Calculated properties

Task: estimate the LDA result for EuZn2P2 (P-3m1).
Answer: energy of formation -0.78 eV/atom

Measurements on IrS2 (Pnma) find a formation enthalpy of -33 kcal/mol (298 K).
Task: estimate the PBEsol result for IrS2 (iridium disulphide) (Pnma).
Answer: energy of formation -0.50 eV/atom